Calculated properties

With DFT-r2SCAN, we obtain for MgSnH6 (R-3) a bulk modulus of 23 GPa. With MACE-MPA-0 (machine-learned potential), we obtain for VMnFe (P4/nmm) a bulk modulus of 185 GPa.